Compound, Space group, Theory, Closest Co–Co contact distance [Å], dNN(Co–Zn) [Å]
Co2Zn, C2/m, DFT (r2SCAN), 2.43, 2.51